First-principles data

## BaNaP3O9 [P212121], Ba-on-Na antisite defect
r2SCAN with HSE06 band edges results
(−1/+1) thermodynamic transition level above the valence band edge: 5.24 eV
(−1/+1) thermodynamic transition level below the conduction band edge: 2.22 eV

## La6CrO12 [R-3], holes
HSE06 + spin-orbit coupling results
remark: The holes are so heavy that they may hop rather than move in bands, which the calculation assumes
S at carrier concentration 1e+18 cm⁻³ and T = 900 K: 858 uV/K
S at carrier concentration 1e+19 cm⁻³ and T = 900 K: 659 uV/K
S at carrier concentration 1e+20 cm⁻³ and T = 900 K: 461 uV/K
S at carrier concentration 1e+21 cm⁻³ and T = 900 K: 262 uV/K

## In3Ir2La2 [C2/m]
DFT-r2SCAN results
electric field gradient Vzz at Ir: 19.2 ×10²¹ V/m²
η of the EFG at Ir: 0.01

## dimolybdenum carbide (010) (Pbcn) on zirconium monosilicide (001) (Cmcm)
r2SCAN+rVV10 results
ideal work of separation (W_sep): 3.90 J m⁻²
shortest nearest-neighbour distance across the interface: 2.00 Å
work function difference (Mo2C minus ZrSi): 0.60 eV